Simulation summary

Task: estimate the rVV10 result for In₃B₄N₇ (#8) (at p = 2 GPa).
Answer: direction-averaged hole mass mh (harmonic mean) 1.546 m_0

Q: What does DFT (PBEsol) give for GaAl2N3 (P3m1) (remark: doubtful)?
A: The direction-averaged hole mass mh (harmonic mean) is 0.568 m_0.

Q: What does PBEsol+U give for CuNaO (#139) ((100) in-plane biaxial strain of -1.5%) (remark: doubtful)?
A: The direction-averaged hole mass mh (harmonic mean) is 5.138 m_0.

Task: estimate the PBE+D3(BJ) result for ordered Ge₀.₂₅Sn₀.₇₅S₁.₂₅Se₀.₇₅ (#6).
Answer: direction-averaged hole mass mh (harmonic mean) 0.639 m_0

Task: estimate the LDA (VWN) result for ordered Mg₀.₅Zn₀.₅O (#123) (uniaxial [100] strain of +2%, laterally clamped) (remark: doubtful).
Answer: direction-averaged hole mass mh (harmonic mean) 0.732 m_0

Q: What does DFT (PBEsol) give for ordered LiTa₀.₅Nb₀.₅O₃ (#146)?
A: The direction-averaged hole mass mh (harmonic mean) is 2.056 m_0.

Task: estimate the rev-vdW-DF2 result for Hf₂InLiO₆ (#25) (at p = 6 GPa) (remark: doubtful).
Answer: direction-averaged hole mass mh (harmonic mean) 2.496 m_0

Q: What does DFT (PBEsol) give for Al₃P₂As (#119)?
A: The direction-averaged hole mass mh (harmonic mean) is 0.305 m_0, the shear modulus (VRH average) is 43.58 GPa, the Hill-averaged Young's modulus is 111.0 GPa, the c11 is 149.0 GPa and the c12 is 34.79 GPa.

Q: What does DFT (PBE) give for ordered Cd₀.₂₅Zn₀.₇₅Se₀.₇₅Te₀.₂₅ (#25)?
A: The direction-averaged hole mass mh (harmonic mean) is 0.177 m_0.

Task: estimate the DFT (PBE) result for Sc2In2AlN5 (C2/m) (+0.75% uniaxial strain along [010]) (remark: doubtful).
Answer: direction-averaged hole mass mh (harmonic mean) 0.744 m_0

Task: estimate the AM05 result for YTaO₄ (yttrium orthotantalate) (#115).
Answer: direction-averaged hole mass mh (harmonic mean) 1.335 m_0

Q: What does DFT-LDA give for a free-standing 2D crystal of MoO₃ (molybdic oxide) (biaxially strained in plane by +1.5%)?
A: The direction-averaged hole mass mh (harmonic mean) is 1.212 m_0.

Q: What does r2SCAN meta-GGA give for TaPb₂LaO₆ (#12) ((001) in-plane biaxial strain of -2.4%) (remark: doubtful)?
A: The direction-averaged hole mass mh (harmonic mean) is 0.893 m_0 and the E_strained − E_unstrained is 9.814 meV/atom.

Task: estimate the DFT (PBE) result for CoGa2O4 (Fd-3m) (+2% uniaxial strain along [110], other dimensions held) (remark: doubtful).
Answer: direction-averaged hole mass mh (harmonic mean) 3.366 m_0

Q: What does DFT (PBE) give for SnSrLi₂S₄ (#121) (at p = 3 GPa)?
A: The direction-averaged hole mass mh (harmonic mean) is 0.730 m_0.

Q: What does DFT (PBE) give for Ca2ZrSnO6 (Pmm2) (remark: doubtful)?
A: The direction-averaged hole mass mh (harmonic mean) is 1.701 m_0.

Q: What does r2SCAN meta-GGA give for AlB₃N₄ (#44) (at p = 4.5 GPa) (remark: doubtful)?
A: The direction-averaged hole mass mh (harmonic mean) is 1.089 m_0.

Q: What does DFT (PBE) give for AlAgLi₂N₂ (#31) (at p = 3 GPa)?
A: The direction-averaged hole mass mh (harmonic mean) is 1.670 m_0.

Q: What does r2SCAN meta-GGA give for Nb2O5 (Cmmm) (+1% uniaxial strain along [001])?
A: The direction-averaged hole mass mh (harmonic mean) is 2.068 m_0, the E_strained − E_unstrained is 2.761 meV/atom and the uniaxial stress (tension positive) is 6.366 GPa.

Task: estimate the DFT (PBEsol) result for ordered Si₀.₅Ge₀.₅ (#11).
Answer: direction-averaged hole mass mh (harmonic mean) 0.143 m_0

Task: estimate the PBE+D3 result for Ba₂CsPI₂ (#187) (+3.38% [0001]/[112̄0] shear strain) (remark: doubtful).
Answer: direction-averaged hole mass mh (harmonic mean) 5.489 m_0

Q: What does r2SCAN+D3(BJ) give for CSi2O6 (C222) (remark: doubtful)?
A: The direction-averaged hole mass mh (harmonic mean) is 2.486 m_0.

Task: estimate the DFT (PBEsol) result for Cs2HfS3 (P21/m) (-2.25% uniaxial strain along [001], other dimensions held) (remark: doubtful).
Answer: direction-averaged hole mass mh (harmonic mean) 0.800 m_0

Task: estimate the SCAN result for TiFe₂BaO₆ (#146) (uniaxial [0001] strain of +2%, laterally clamped).
Answer: direction-averaged hole mass mh (harmonic mean) 1.685 m_0 and largest local magnetic moment (spin contribution) 3.963 μB